Simulation summary

## CoRu₂B₂ in P4/mbm, (201) face, slab: large
DFT-r2SCAN results
H adsorption energy (r2SCAN): -0.57 eV
S adsorption energy (r2SCAN): -1.93 eV
r2SCAN-calculated ΔΔE_ads(H − S): 1.36 eV

## Ru₅Si₃ in Pbam
DFT-r2SCAN results
H adsorption energy (r2SCAN): -0.771 eV

## Pd₆AuZn in C2/m
DFT-r2SCAN results
H adsorption energy (r2SCAN): -0.62 eV
O adsorption energy (r2SCAN): 1.32 eV
r2SCAN-calculated ΔΔE_ads(H − O): -1.94 eV

## Li3Ag in Fm-3m, (110) surface
DFT-r2SCAN results
H adsorption energy (r2SCAN): -0.66 eV
S adsorption energy (r2SCAN): -2.93 eV
r2SCAN-calculated ΔΔE_ads(H − S): 2.27 eV